{"compound": "perovskite CaTiO3", "system": "(001) film at +2% biaxial strain, space group Pmn21, pseudocubic axes a ≤ b", "method": "PBEsol on r2SCAN+rVV10 geometries", "remark": "not checked against measurements", "avg. O Born effective charge (BEC, aa component) [e]": -2.89, "average Born effective charge of O along the b axis [e]": -2.89, "mean Z*cc(O) [e]": -3.09}
{"compound": "the reaction CH2C(O)CHCO* → CHC(O)CHCO* + H* on Ru(10-11)", "method": "rev-vdW-DF2", "C–H distance in the transition state, breaking bond [Å]": 1.62, "magnitude of the TS imaginary frequency with the slab atoms held fixed [cm-1]": 911, "net adsorbate charge at the transition state from Bader analysis [e]": -1.45, "ZPE correction to the forward barrier [eV]": -0.19}
{"compound": "rupture of the Ge–H bond of the Ge model cluster GeH(GeH3)2–H by HCl(aq)", "system": "3 further explicit waters, etchant at 1 mol/L, its parts already together, direct path with no adduct", "method": "LC-ωPBE-D3(BJ)/SMD//B3LYP-D4", "remark": "this method missed its lab check", "Gibbs free energy of the reactant complex relative to the separated reactants at 25 °C [kJ mol⁻¹]": 26.2, "ΔG‡ vs. separated reactants (Ge–Cl formation, Ge–H cleavage, 2 H transfers, 25 °C) [kJ mol⁻¹]": 119.8, "G(product complex) − G(separated reactants) at 25 °C [kJ mol⁻¹]": -2.1}
{"compound": "a-InGaZnO4 obtained at a quenching rate of 270 K ps⁻¹", "system": "O atom (bonded to 1 In, 1 Ga and 2 Zn; 3.35 Å from the defect) at interstitial H (charge -1; as a hydroxyl; nearest metals Ga at 2.2 Å, In at 2.6 Å, In at 2.6 Å, Zn at 2.9 Å and In at 3.4 Å)", "method": "LAK on r2SCAN geometries", "remark": "such values missed their lab check; a learned potential made the glass; it may ionize in a larger cell; metals trap two of the electrons, and in HSE06 such forms are almost never as stable as charge +1", "¹⁷O quadrupolar coupling constant C_Q [MHz]": -2.20}